First-principles data

Formula	Space group	System	Theory	Valence band maximum below the vacuum level [eV]
akimotoite (MgSiO3)	R-3	(11-20) surface, 7.1 Å film	r²SCAN	6.89